Computed values

When a neutral Nb-on-Al antisite (site 1 of 6) in Ta2NbNi3Al6 (space group Cm) (36-atom cell, from the pure elements) is calculated with vdW-DF-cx (remark: doubtful: it includes the strain energy of another functional's geometry), the formation enthalpy is 0.06 eV.